Compound	Symmetry	Theory	Result
Sr9As4S15	R3m	r2SCAN+rVV10 shifted to the HSE06 gap	direct optical absorption onset E_onset at 1 μm⁻¹ 2.98 eV; calculated E_onset − E_g 0.20 eV; direct optical absorption onset E_onset at 10 μm⁻¹ 3.29 eV; α at 589 nm (direct transitions only) 0.00 per μm; ideal solar cell efficiency for a 0.5 μm thick absorber with direct absorption only 4.5 %
NaPaOSe2	Cmcm	r2SCAN	m_h* (∥ c) 0.42 m₀; m_h* (∥ a) 2.4 m₀; hole effective mass along the b axis 5.0 m₀
Ga2CuIr2MnV2	P-4m2	r2SCAN	elastic modulus c11 323 GPa; elastic modulus c12 86.7 GPa; elastic modulus c13 193 GPa; elastic modulus c33 215 GPa; elastic modulus c44 96.3 GPa; elastic modulus c66 2.0 GPa
Pu3PaTl3S8	R-3m	r2SCAN+rVV10	ΔE_hull 36 meV/atom; cohesion energy 4.89 eV/atom; calculated density 7.09 g/cc; formation enthalpy with spin-orbit coupling -1.534 eV/atom
In3ZnLa3	C2/m	r2SCAN	mean Bader atomic volume of lanthanum 27.2 Å3; mean Bader atomic volume of zinc 22.8 Å3; mean Bader atomic volume of indium 34.7 Å3
Au6ScSi2	P4/mmm	r2SCAN	reflectivity (450 nm) 54 %; reflectivity (550 nm) 53 %; reflectivity (633 nm) 57 %; reflectivity (650 nm) 57 %
SrCu5Si2	Immm	r2SCAN	resistivity–mean free path product along the worst axis 15.6 ×10⁻¹⁶ Ω m²
Hf2ZrNiPd3As4	Pm	r2SCAN	density of states at the Fermi level 0.090 per eV per atom
SnAu2Ag4	C2/m	r2SCAN	calculated bandgap 0.0 eV
C22H28I2N4O2PtS2	P-1	r2SCAN+rVV10	average I Bader charge -0.30 e
MnAcCsTe3	P2_1/m	r2SCAN+rVV10	ΔE_hull 43 meV/atom; cohesion energy 3.96 eV/atom; calculated density 5.18 g/cc; formation enthalpy with spin-orbit coupling -1.356 eV/atom
InAg2Sr2	C2/c	r2SCAN	elastic modulus c44 16.8 GPa; elastic modulus c55 21.8 GPa; elastic modulus c66 14.2 GPa; elastic modulus c15 -4.7 GPa; elastic modulus c25 0.3 GPa; elastic modulus c35 -2.8 GPa
Al3Nb3Ti2	Pmmm	r2SCAN	closest Al–Al contact distance 2.82 Å; first-neighbor distance r(Nb–Al) 2.82 Å; first-neighbor distance r(Ti–Al) 2.82 Å; first-neighbor distance r(Ti–Nb) 2.82 Å
ZnMn2Cr	P4/mmm	r2SCAN	magnitude of the Mn quadrupole coupling constant 6.39 MHz; highest zero-field quadrupole resonance frequency of the Mn nuclei 1.92 MHz; zinc electric field gradient (V_zz) -0.20 ×10²¹ V/m²; Zn-site field-gradient asymmetry parameter 0.00; magnitude of the Zn quadrupole coupling constant 0.583 MHz; highest zero-field quadrupole resonance frequency of the Zn nuclei 0.175 MHz
Nb2CoMg2O8	C2/c	r2SCAN+U	electron density-of-states effective mass 5.6 m₀; effective conduction band density of states (300 K) 3.3e+20 per cm³; energy separation to the next conduction band of the same spin 0.00 eV; opposite-spin CB edge relative to the overall CB minimum 0.25 eV; effective mass of holes 7.3 m₀; hole density-of-states effective mass 4.2 m₀
C9H18N2O2	P-1	r2SCAN	E_g (r2SCAN, no SOC) 4.58 eV